[PET-OMat-S (machine-learned potential)] trigonal Zn3Ti2Hf (P-3m1, trigonal) (remark: without LO-TO splitting): highest-frequency Γ mode without LO–TO splitting = 259 cm-1